Ru-Al compound RuAl₂ [I4/mmm, no. 139]
functional: DFT-PBEsol
density of states within about 0.4 eV of the Fermi energy: 0.227 states/eV per atom